4H-SiC(000-1) slab whose top C atoms each carry one H, after adsorbing 3.1 HCl per nm², 0.98 nm² supercell | r2SCAN+rVV10 (remark: a rebuilt layer, which a real surface needn't reach; on the hexagonally stacked one of this polytype's two terraces) | Q_Bader (mean) of added Cl bound to 1 Si -0.77 e | mean Cl-Si bond length for added Cl bonded to 1 Si 2.059 Å
the product complex of the gas-phase protolysis Pt(MeCp)(CH3)3 + HBr → Pt(CH3)3Br + MeCpH, singlet; MeCpH: 1-methylcyclopentadiene | ωB97M-V//ωB97X-D3(BJ) (remark: not checked against measurements) | enthalpy minus the summed enthalpies of the isolated reactants, all at 298 K -46.0 kJ/mol
aluminum nitride, H_i-Ge_Al associate, charge +1, spin 1/2, about Cs symmetry, nucleus: Al with 4 N at 1.88 to 1.96 Å and 1 H at 1.99 Å, 1.99 Å from the atom with the most spin, mean of 2 alike | DD-PBE0 on HSE06 geometries (remark: this charge is never the stable one; the isotropic part lacks core polarization) | ²⁷Al isotropic hyperfine coupling constant -12.8 MHz | ²⁷Al anisotropic hyperfine constant b (A∥ = a + 2b) 1.26 MHz
cubic diamond (carbon), Os_C, charge -1, spin 1/2, about C3v symmetry, nucleus: C with 4 C at 1.52 to 1.55 Å, 4.03 Å from the atom with the most spin, mean of 3 alike | DFT-HSE06 | isotropic ¹³C hyperfine coupling constant 24.4 MHz | ¹³C anisotropic hyperfine parameter b (A∥ = a + 2b) 1.40 MHz | Voronoi atomic spin population ρ 0.013 electrons | N_s↑ − N_s↓ in the atom's PAW sphere 0.003 electrons | p-orbital spin population in the atom's PAW sphere 0.007 electrons